First-principles data

W3As4 (#139) was studied in PET-OMAD-S (machine-learned potential), where its ΔH_f equals 0.13 eV/atom. Within mBEEF, Ni2MoGe2Si4 (#21) (cell parameters taken from Ti2MoGe2Si4) is found to have an electronic DOS in a window of about ±0.2 eV centered on the Fermi energy of 0.566 states/eV per atom.